Calculated properties

r²SCAN gives a substrate-free layer, 0.71 nm thick, parallel to the (0001) plane of tungsten carbide (P-6m2, hexagonal) (ordered array of 6.8 chlorine adatoms per nm² on the upper face of 5 atomic layers ending in tungsten on both sides) a density of states at the Fermi energy per conductor atom of 0.484 states/(eV atom). HSE06 predicts that Ga on Sn's site next to In on Sn's site in rutile SnO2 (P42/mnm) (in its lowest form at each charge) (remark: the pair may not be bound; not checked against measurements) has a V_rel (q = -2, EF = VBM) of 1.3 Å3, a charge-state -2 relaxation volume, Fermi level pinned to the conduction band edge of -16.3 Å3, a sensitivity of the defect formation energy to biaxial tensile strain in the (001) plane, charge state -2, electron chemical potential at the VBM of -38 meV/% and a strain coefficient of the formation energy for uniaxial stress along [100], tension positive, charge state q = -2, EF = VBM of -8 meV/%. harmonic transition-state theory on r2SCAN+rVV10//rev-vdW-DF2 gives the elementary step SiH2I2* → SiH2I* + I* on tetragonal WSi2(112) (Si termination) with CO pre-adsorbed at 9.6 per nm² (in-plane cell area 1.24 nm²) (remark: the same calculation in rev-vdW-DF2 missed its lab check on clean surfaces' barriers; the layer has a lower arrangement that the search missed; the barrier may be too high, as the path starts above the reactants' lowest state; the surface itself rearranges; counts from the reactant's rearranged layer; the top may be too high, as its layer is in a higher form than the reactant's; the search may have missed a lower arrangement of the layer; may include a further rebuilding of the surface; the layer is metastable; only an estimate, as no saddle converged) a log10 of the reactive uptake coefficient at 300 °C, excluding site blocking by the layer of -14.2. ωB97M-V//r2SCAN+rVV10 predicts that the ligand transfer Cl* + H(Me2amd) → Me2amd* + HCl (Me2amd = N,N'-dimethylacetamidinate), which hands Me2amd to a top Hf atom (originally bonded to 4 O and 3 Cl) on surface-chlorinated monoclinic HfO2(-111) (Cl coverage: 9.2 atoms/nm²) (surface area of 1.31 nm² per cell) (remark: r2SCAN+rVV10 missed its lab check on barriers; a lower path may exist; a surface atom is also pulled from its site; includes a rearrangement after desorption; includes the strain of a crowded layer; the saddle may be that of another motion) has a maximum energy climb along the path through desorption, from any state to a later one of 2.45 eV.